Simulation summary

## Al₈Cr₄Yb (I4/mmm, No. 139), substitutional Co impurity at the Cr site (Co_Cr), Co doping level: 25%
DFT (LDA) results
remark: 4f moments left out
near-Fermi-level density of states (DOS, window half-width ≈ 0.4 eV): 0.786 states/eV per atom
spin polarization near EF: 1.38 %
total magnetization of the cell: 3.404 μB
maximum local spin moment: 1.800 μB

## Rb₂Te₅ (C2/m, No. 12), neutral vacancy on the Rb sublattice (V_Rb), 28-atom supercell, Rb-rich conditions
DFT-r2SCAN results
E_form: 2.90 eV

## Zn₃HgSTe₃ (Amm2, No. 38), neutral antisite Zn on the Hg sublattice (Zn_Hg), 32 atoms/cell
HSE03 results
calculated largest Eg near the Fermi energy: 0.903 eV
calculated occupied-unoccupied gap: 0.903 eV

## Hf₁₅B₃C₂N₁₀ (Cm, No. 8), two widely spaced dopants
DFT-r2SCAN results
unit-cell edge length a: 10.30 angstrom
cell parameter along the b axis: 13.74 angstrom
cell length c: 7.283 angstrom
shortest C···C pair distance d_min: 4.597 angstrom

## CuSc₄YS₈ (R3m, No. 160), substitutional As impurity at the S site (As_S) (next to 1 Cu and 3 Sc), 1/16 substitution
DFT-HSE06 results
calculated largest Eg near the Fermi energy: 1.339 eV
calculated occupied-unoccupied gap: 0.000 eV

## TiNaCs₂F₆ (Fm3̄m, No. 225)
DFT-r2SCAN results
ΔEf: -3.32 eV per atom

## La3CdAlS7 (P63), neutral Cd-on-La antisite, 24-atom cell, from the pure elements
r²SCAN+SOC results
remark: doubtful: it includes the strain energy of another functional's geometry
E_form: 6.66 eV

## NiPt₄Co (P4/mmm, No. 123)
DFT-PBEsol results
cell volume per atom: 13.6 Å^3/atom

## Sn₄CuCo (P4/mmm, No. 123), (101) surface plane, 10.8-Å-thick slab
DFT-PBEsol results
E_vac − EF: 4.29 eV

## LiFrPo (P4/nmm, No. 129), neutral H interstitial (Hᵢ), 24-atom supercell, elemental reference states
DFT-HSE06 results
remark: doubtful: it includes the strain energy of another functional's geometry
E_form: 2.18 eV

## Ni₂SrGe (R3̄m, No. 166)
MS-B86bl results
near-Fermi-level density of states (DOS, window half-width ≈ 0.2 eV): 0.608 states/eV per atom
mean Fermi velocity ⟨vF⟩: 5.017 10⁵ m/s

## LuPo (lutetium polonide) (Fm3̄m, No. 225)
r²SCAN+SOC results
remark: doubtful: it includes the strain energy of another functional's geometry
ΔEf: -0.68 eV per atom

## V₃Zr₄N₇ (R3m, No. 160), substitutional Sc impurity at the Zr site (Sc_Zr) (site 2 of 4), Sc doping level: 8.33%
DFT-PBEsol results
remark: doubtful: the cells may differ in a second way, such as a distortion that only some of them made, so their differences needn't come from the stated change
near-Fermi-level density of states (DOS, window half-width ≈ 0.4 eV): 0.536 states/eV per atom

## FeMn₇ (Fm3̄m, No. 225), neutral vacancy on the Fe sublattice (V_Fe), 32 atoms/cell
DFT-PBEsol results
average outward displacement of the defect's nearest neighbors: -0.043 angstrom
maximum change in position of a host atom: 0.043 angstrom

## CoPtCu4Al (Pm)
MACE-MPA-0 (machine-learned potential) results
K0: 146 GPa

## Sn₆V₆Hf (P6/mmm, No. 191)
r²SCAN+rVV10+SOC results
remark: doubtful: it includes the strain energy of another functional's geometry
ΔEf: -0.23 eV per atom

## Al₄Ga₃InN₈ (P1, No. 1), neutral antisite Al on the Ga sublattice (Al_Ga) (site 2 of 3), 32-atom supercell, elemental reference states
SCAN+rVV10 results
remark: doubtful: it includes the strain energy of another functional's geometry
E_form: -2.08 eV

## Al₂InScN₄ (P3m1, No. 156), (112̄0) surface plane, 5.0-Å-thick slab
DFT (LDA) results
remark: doubtful: it includes the strain energy of another functional's geometry
specific surface energy: 1.81 J/m²

## ordered Mg₀.₈Zn₀.₂Rh (P4/mmm, No. 123), (110) surface plane, 6.5-Å-thick slab
DFT-HSE06 results
E_vac − EF: 4.41 eV

## SnCdCu₂S₂Se₂ (Fmm2, No. 42)
DFT-r2SCAN results
calculated largest Eg near the Fermi energy: 0.294 eV
calculated occupied-unoccupied gap: 0.195 eV

## AgPt₂ (P3, No. 143), neutral antisite Pt on the Ag sublattice (Pt_Ag) (next to 3 Ag and 9 Pt), 36 atoms/cell
DFT-r2SCAN results
near-Fermi-level density of states (DOS, window half-width ≈ 0.4 eV): 0.843 states/eV per atom

## Cu₈Pt₂Rh (C2/m, No. 12), neutral vacancy on the Cu sublattice (V_Cu) (site 1 of 4), 33-atom supercell, elemental reference states
PET-OMat-S (machine-learned potential) results
E_form: 1.28 eV

## GdF₃ (gadolinium trifluoride) (Pnma, No. 62)
DFT-PBEsol results
cell volume per atom: 12.4 Å^3/atom

## NbTa₄TiGe₃ (R3, No. 146)
DFT-r2SCAN results
cell volume per atom: 18.0 Å^3/atom

## Pb5S2Se3 (Immm), (001) surface, 10.6 Å film
DFT-HSE06 results
ionisation energy: 4.52 eV

## YAuCuIn, (110) film, about 10 Å thick, with Pt for the outermost Au
rev-vdW-DF2 results
remark: doubtful
near-Fermi-level density of states (DOS, window half-width ≈ 0.2 eV): 0.609 states/eV per atom

## Zn₈Ta (I4/mmm, No. 139), (100) surface plane, 12.3-Å-thick slab
DFT-PBEsol results
specific surface energy: 1.00 J/m²

## GaAl₂Mn₃Sc₆C₃ (C2/m, No. 12)
PET-OMat-S (machine-learned potential) results
isotropic aggregate VS: 4.396 km s⁻¹
ΘD (elastic): 583.9 K

## Sn₂HfS₂Se₄ (C2/m, No. 12), atomically thin sheet, 1 monolayer
HSE06+D3 results
cleavage energy Ecl: 0.21 J/m²

## Ga₂Sc₅N₇ (C2/m, No. 12), (100) surface plane, 9.8-Å-thick slab
DFT-HSE06 results
calculated energy gap: 2.05 eV

## Cu7Si (Fm-3m), Ga substituting for Si, 1 in 4
r²SCAN+SOC results
near-Fermi-level density of states (DOS, window half-width ≈ 0.4 eV): 0.271 states/eV per atom

## CaCoF5 (C2/c), neutral Co interstitial, 28-atom cell
DFT-r2SCAN results
remark: not the ground state
maximum change in position of a host atom: 0.349 angstrom